Calculated properties

[r²SCAN with the gap of HSE06, with independent particles] tetragonal K2HgSnTe4 [I-42m, tetragonal]: largest principal static electronic refractive index n(0) = 3.04, single-oscillator energy E0 = 3.6 eV
[r²SCAN with the gap of HSE06, with independent particles] monoclinic LaMoN3 [C2/c, monoclinic]: largest principal static electronic refractive index n(0) = 2.79, single-oscillator energy E0 = 5.4 eV
[r²SCAN+rVV10 with the gap of HSE06, with independent particles] tetragonal Tl2CdGeTe4 [I-42m, tetragonal]: largest principal static electronic refractive index n(0) = 3.50, single-oscillator energy E0 = 3.3 eV
[r²SCAN+rVV10 with the gap of HSE06, with independent particles] Bi4SnTe7 [P-3m1]: largest principal static electronic refractive index n(0) = 5.35, single-oscillator energy E0 = 2.0 eV
[r²SCAN with the gap of HSE06, with independent particles] orthorhombic La3SbO7 [Cmcm, orthorhombic]: largest principal static electronic refractive index n(0) = 1.99, single-oscillator energy E0 = 9.9 eV
[r²SCAN with the gap of HSE06, with independent particles] wolframite-type MgWO4 [P2/c]: largest principal static electronic refractive index n(0) = 2.13, single-oscillator energy E0 = 8.6 eV
[r²SCAN with the gap of HSE06, with independent particles] YTiNbO6 [P21/c]: largest principal static electronic refractive index n(0) = 2.22, single-oscillator energy E0 = 8.4 eV
[r²SCAN with the gap of HSE06, with independent particles] orthorhombic LiNb2O5 [Cmcm, orthorhombic]: largest principal static electronic refractive index n(0) = 4.26, single-oscillator energy E0 = 1.2 eV
[r²SCAN+rVV10 with the gap of HSE06, with independent particles] Ba2HfS4 [I4/mmm]: largest principal static electronic refractive index n(0) = 2.48, single-oscillator energy E0 = 5.0 eV
[r²SCAN with the gap of HSE06, with independent particles] wurtz-kesterite Ag2ZnSiS4, gap: HSE06: largest principal static electronic refractive index n(0) = 2.39, single-oscillator energy E0 = 6.6 eV
[r²SCAN+rVV10 with the gap of HSE06, with independent particles] rhombohedral Zn3Al2S6 [R3, rhombohedral]: largest principal static electronic refractive index n(0) = 2.24, single-oscillator energy E0 = 7.4 eV
[r²SCAN, with independent particles] orthorhombic Ba2ZnAs2 [Ibam, orthorhombic], gap: own: largest principal static electronic refractive index n(0) = 3.26, single-oscillator energy E0 = 2.8 eV
[r²SCAN with the gap of HSE06, with independent particles] double perovskite Sr2AlTaO6: largest principal static electronic refractive index n(0) = 1.98, single-oscillator energy E0 = 9.9 eV
[r²SCAN+rVV10 with the gap of HSE06, with independent particles] monoclinic GaTe [C2/m, monoclinic]: largest principal static electronic refractive index n(0) = 3.02, single-oscillator energy E0 = 4.5 eV
[r²SCAN with the gap of HSE06, with independent particles] monoclinic ZrSi2O6 [C2/c, monoclinic]: largest principal static electronic refractive index n(0) = 1.72, single-oscillator energy E0 = 11.6 eV
[r²SCAN+rVV10 with the gap of HSE06, with independent particles] Mg3In2S6 [R3]: largest principal static electronic refractive index n(0) = 2.14, single-oscillator energy E0 = 6.7 eV